Simulation summary

With r²SCAN+rVV10, we obtain for CsLaSn2O6 in P4/mmm, No. 123 (uniaxially strained by -1% along [001]) (remark: doubtful) a hole mass (harmonic mean over directions) of 2.155 m_e.
With r²SCAN+D3(BJ), we obtain for SiH3Br in Cmc21, No. 36 (remark: doubtful) a hole mass (harmonic mean over directions) of 1.414 m_e.
With LDA, we obtain for C3H20N4Se10 in Fmm2, No. 42 (remark: doubtful) a hole mass (harmonic mean over directions) of 3.849 m_e.
Calculations on Li2CdSTe in P3m1, No. 156 ((0001) plane strained biaxially by +1.5%) with WC yield a hole mass (harmonic mean over directions) of 0.371 m_e, an energy relative to the unstrained cell of 2.054 meV/atom and a mean in-plane stress, positive in tension of 1.061 GPa.